Calculated properties

Compound; Space group; Case; Functional; Result
YSc3Se6 (yttrium scandium selenide); #11; Pr replacing Y (PrY), at the allowed chemical potentials that minimize its formation energy; r²SCAN with HSE06 band edges; formation energy with Fermi level at valence band top (charge 0) 0.01 eV
Mn2FeGe3 (manganese iron germanide); #65; (110) surface plane, terminated by half a layer of MnGe, with Ge beneath; r2SCAN; work function 4.53 eV